First-principles data

Zr$_{2}$Ti$_{3}$Al intermetallic in P$\bar{6}$2c | r2SCAN | real part of the dielectric function at 633 nm 3.6 | imaginary part of the dielectric function at 633 nm 28
Rb$_{2}$LiDyBr$_{6}$ (rubidium lithium dysprosium bromide) in Fm$\bar{3}$m | r2SCAN+rVV10 | 4p orbital population per Rb atom (occupied states) 6.0 | band center ε_4p − E$_{VBM}$ of occupied Rb states -9.43 eV | 5d orbital population per Dy atom (occupied states) 1.8 | 4p orbital population per Br atom (occupied states) 5.6 | band center ε_4p − E$_{VBM}$ of occupied Br states -1.31 eV